Calculated properties

When Hf4ZnAlN2 (P-6m2, hexagonal) is calculated with HSE06, the calculated energy band gap is 0.0 eV.